{"formula": "one Li atom on free-standing pristine monolayer 1T-PtS2", "case": "where it lands, in a periodic sheet of 48 atoms", "xc": "HSE06+rVV10 on r²SCAN+rVV10 geometries", "remark": "the spin state depends on the k-mesh", "HOMO level, with the atom-side vacuum level as zero [eV]": -4.57, "ε_LUMO relative to E_vac on the atom's side [eV]": -3.90}
{"formula": "a-InGaZnO (In:Ga:Zn = 4:2:3)", "case": "O atom (bonded to 2 In and 2 Zn; 3.70 Å from the defect) at an O vacancy holding one H (charge +1; as H on metal; the missing O was bonded to 3 In and 1 Zn; nearest metals In at 1.9 Å, Zn at 2.0 Å, In at 2.5 Å, In at 3.1 Å and Zn at 3.5 Å)", "xc": "HSE06 on r²SCAN geometries", "remark": "such values missed their lab check; a learned potential made the glass; the sign means little, as η is near 1", "¹⁷O quadrupolar coupling constant C_Q [MHz]": -2.82}
{"formula": "wurtzite AlN with In on 33.3% of the cation sites", "case": "stress-free, one quasi-random Al32In16N48 cell, uniform polarization reversal through the layered hexagonal structure", "xc": "r²SCAN+rVV10", "mean anion shift relative to the cation sublattice [angstrom]": 1.257, "anion effective charge Z_eff averaged over its displacement [e]": -2.97}
{"formula": "amorphous TiO2 with 4.1 OH per nm²", "case": "bis(cyclopentadienyl)dihydridomolybdenum adsorbed, 1.46 nm² cell, gas at 10 Pa", "xc": "transition-state theory on HSE06-D3(BJ)//r²SCAN+rVV10", "remark": "not checked against measurements; one patch of a glass that a learned potential made", "log10(equilibrium coverage) of the molecularly adsorbed species at 250 °C, as a fraction of sites and with reactions neglected": 0.0}
{"formula": "gas-phase reaction e + SbO₂Cl → SbO₂ + Cl⁺ + 2e", "xc": "PBE0-D3(BJ)//ωB97X-D3(BJ)", "remark": "not checked against measurements", "minimum energy thermochemically required for the reaction at 0 K [eV]": 15.46}
{"formula": "single Mn atom on suspended single-layer 1H-MoTe₂ with one V_Te in the top face", "xc": "r²SCAN+rVV10", "remark": "not checked against measurements; the path didn't fully converge; assumes that the spin changes freely; leaving the opening costs more", "permeation barrier through the sheet from the upper side, relative to the adsorption site where the atom lands [eV]": 1.73, "penetration barrier from below, relative to the landing site [eV]": 1.73}
{"formula": "the reaction CH3NHCH* → CH3NHC* + H* on W(110)", "xc": "rev-vdW-DF2", "r(C···H) of the scissile bond in the transition structure [angstrom]": 1.59, "abs(ν_imag) at the TS, rigid slab [cm⁻¹]": 859, "q_ads(TS), net Bader charge [e]": -0.91, "ZPE correction to the forward barrier [eV]": -0.11}
{"formula": "Ru", "sg": "P63/mmc", "case": "interstitial Cl, most stable site, Cl next to 6 Ru, Cl taken from Cl2 gas", "xc": "r2SCAN", "remark": "not checked against measurements; the small cell strains the interstitial, raising its energy", "dissolution energy neglecting zero-point vibrations [eV]": 6.80, "solution energy E_sol including zero-point energy [eV]": 6.86}
{"formula": "reaction Al(C2H5)2(EtCp)* → Al(C2H5)2* + (EtCp)* on Al-terminated RuAl(100)", "xc": "RPBE//rev-vdW-DF2", "remark": "this method puts whole depositions too far uphill", "reaction energy with each species adsorbed separately [eV]": -0.33}
{"formula": "ZrO₂ with the monoclinic P21/c structure, Pb acceptors on 6.25% of the cation sublattice, O-site vacancies (3.12%) providing charge compensation", "case": "zero stress, one Zr₃₀Pb₂O₆₂ special quasirandom structure (SQS)", "xc": "r²SCAN+rVV10", "remark": "not checked against measurements", "total energy difference with respect to the polar Pca2_1 polymorph [meV per formula unit]": 0.0}
{"formula": "Si₀.₅Ge₀.₅(100)-(2×1) with its dimer atoms each bearing one H", "case": "etch step (*Ge)2(*SiH)GeH + H2O(g) + H2O(g) → (*Ge)2(*SiH)Ge(OH) + H2(g) + H2O(g) (H2O replacing H, with a second H2O as the proton's relay), periodic surface cell, 1.22 nm² in area", "xc": "ωB97M-V//r²SCAN+rVV10 with a CCSD(T) cluster correction", "remark": "r2SCAN+rVV10 missed its lab check on barriers; one random arrangement of the alloy", "intrinsic activation energy (relative to the adsorbed reactant) [eV]": 2.28, "energy of the TS referenced to the separated reactants [eV]": 1.64, "Ea,rev (from the adsorbed products) [eV]": 2.13, "Ea,overall (largest rise from any state to a later one, incl. desorption) [eV]": 2.28}
{"formula": "free pair of neutral magnesium and xenon atoms", "case": "lowest-energy state found, with respect to the isolated atoms", "xc": "scalar-relativistic LDA", "remark": "not checked against measurements", "E_int at R = 1.8 Å [eV]": 8.748, "E_int at R = 2 Å [eV]": 4.697, "E_int at R = 2.2 Å [eV]": 2.584, "E_int at R = 2.4 Å [eV]": 1.446, "E_int at R = 2.6 Å [eV]": 0.805, "E_int at R = 2.8 Å [eV]": 0.430}